Calculated properties

1. NiFe3F8 in P-3m1: r2SCAN+U maximum local magnetic moment 3.49 Bohr magnetons, μ_0M_s 0.82 T, energy of the lowest non-ferromagnetic order relative to the ferromagnetic state -13 meV per magnetic atom
2. orthorhombic Li3SbS3 (lithium thioantimonite) in Pna21, #33: r2SCAN calculated density 2.88 g cm⁻³, energy relative to competing phases -5 meV per atom, atomization energy per atom 3.41 eV atom⁻¹